## RuCo4InGa2 (space group I4/mmm)
DFT-r2SCAN results
remark: doubtful: it includes the strain energy of another functional's geometry
energy of mixing from RuCo4Ga3 and RuCo4In3 in the P4/mmm structure: 74.13 meV/atom